4H-SiC/CaHfO3 interface by dielectric-dependent PBE0 (remark: a learned potential made the glass) => calculated insulator bandgap Eg 5.945 eV
Al replacing Si at the interface between C49-TiSi2(131) and Si(111), 1.3×10¹⁴ cm⁻² by HSE06 (remark: an idealized interface; the same calculation in r2SCAN failed its lab check) => segregation energy from bulk Si -1.45 eV, segregation energy from bulk C49-TiSi2 -0.18 eV, dopant partition energy in C49-TiSi2 relative to the interior of silicon -1.27 eV, electron barrier change due to interface doping, ΦBn(doped) − ΦBn(clean) -0.10 eV
crystalline Mo3WN4/Al2O3 interface, interfacial oxygen 4.5 nm⁻² by r2SCAN with HSE06 band edges (remark: a learned potential made the glass; doubtful) => barrier height ΦBp 3.152 eV
t-HfO2(100)/cubic FeS2(100) by r2SCAN+rVV10 with HSE06 band edges => valence band offset (HfO2 relative to FeS2) -0.53 eV, conduction band offset (HfO2 relative to FeS2) 3.53 eV
cubic C(110)/cubic BP(110) by r2SCAN+rVV10 with HSE06 band edges => valence band offset (C relative to BP) -0.99 eV, conduction band offset (C relative to BP) 2.36 eV
F-43m CuBr(100) on F-43m ZnS(100), fit 2 by r2SCAN+rVV10 with dielectric-dependent hybrid r2SCAN band edges (remark: not checked against measurements) => valence band offset (CuBr relative to ZnS) 1.26 eV, conduction band offset (CuBr relative to ZnS) -0.03 eV
zircon-type ZrSiO4(110) on top of cubic RuAl(100) by r2SCAN+rVV10 (remark: an idealized interface; this method failed its lab check) => ion-relaxed inverse interfacial capacitance Ci⁻¹ 0.4 m²/F, EOT increase with ions allowed to relax 0.2 Å
Ir(111) in contact with B-type pentoxide-type Ta2O5(111) by r2SCAN+rVV10 with HSE06 band edges => barrier height ΦBn 1.55 eV
Im-3m Li(100) on R-3m MgCN2(01-12) by r2SCAN+rVV10 => shortest interatomic distance across the interface 2.08 Å, potential step due to the interface dipole 0.49 eV
orthorhombic FeSe2(101) on top of tetragonal AlInAs2(001) [zincblende (100)] by r2SCAN+rVV10 => interfacial work of separation 0.82 J/m^2, shortest interatomic distance across the interface 2.55 Å, potential step due to the interface dipole 0.88 eV
TaGe2 on 4H-SiC(000-1) by r2SCAN => specific interfacial energy 2.33 J/m^2
ZrRu2/Si(001) Schottky junction by r2SCAN => specific interfacial energy -0.23 J/m^2
cubic RhSi(100) on top of hexagonal Nb3Se4(10-10) by r2SCAN+rVV10 => interfacial work of separation 1.54 J/m^2, shortest interatomic distance across the interface 2.50 Å, contact potential difference 0.97 eV
TiN(001) contact on In0.5Ga0.5As(001) with Al at the Ga or In site of the interface, 0.72×10¹⁴ cm⁻² by r2SCAN (remark: an idealized interface; this method failed its lab check on Si and Ge) => interfacial segregation energy relative to bulk In0.5Ga0.5As -0.12 eV
hexagonal TaB2(10-11) on top of zinc-blende BN(110) by r2SCAN+rVV10 (remark: this method failed a lab check: work of separation) => interfacial work of separation 1.29 J/m^2
Hf3Mo/ZrO2 interface by r2SCAN (remark: a learned potential made the glass; this method failed a lab check: effective work function on HfO₂) => effective metal work function 3.664 eV
YTe/ZnO(0001) Schottky junction by r2SCAN => specific interfacial energy -2.90 J/m^2
amorphous Ga0.8Si0.2O1.6 on 4H-SiC by r2SCAN with hybrid band edges (remark: a learned potential made the glass; this method failed a lab check: barrier for electrons) => conduction band offset (barrier for electrons) -0.458 eV
crystalline Ni3Tc on amorphous HfO2 by r2SCAN with HSE06 band edges (remark: a learned potential made the glass; doubtful) => barrier height ΦBp 3.589 eV
Al0.25Ga0.75As0.125P0.875/AlP (substrate: Al0.6875Ga0.3125P(110)) by HSE06 with spin–orbit coupling => conduction band offset (AlP relative to Al0.25Ga0.75As0.125P0.875) -0.457 eV, valence band offset (Al0.25Ga0.75As0.125P0.875 relative to AlP) 0.562 eV, calculated band gap Eg of Al0.25Ga0.75As0.125P0.875 2.133 eV, calculated band gap Eg of AlP 2.238 eV
B32 LiGa(111) on rhombohedral RbLuO2(10-14) by r2SCAN+rVV10 with HSE06 band edges (remark: this method failed a lab check: a barrier's change between two metals on one substrate) => barrier height ΦBn 1.79 eV, barrier height ΦBp 3.38 eV
R-3 CrI3(0001) on R-3m BaSiF6(11-20) by r2SCAN+rVV10 with HSE06 band edges => valence band offset (CrI3 relative to BaSiF6) 4.35 eV, conduction band offset (CrI3 relative to BaSiF6) -4.49 eV
P-3m1 Sb2Te(0001) on I4/mmm La2O2Te(102) by r2SCAN+rVV10 with HSE06 band edges (remark: this method failed a lab check: a barrier's change between two metals on one substrate) => barrier height ΦBn 2.33 eV, barrier height ΦBp 0.29 eV
rhombohedral Ga2O3(0001) on top of graphene by r2SCAN+rVV10 (remark: an idealized interface; this method failed its lab check) => inverse areal capacitance of the interface with ions held fixed 7.6 m²/F, clamped-ion EOT penalty 2.6 Å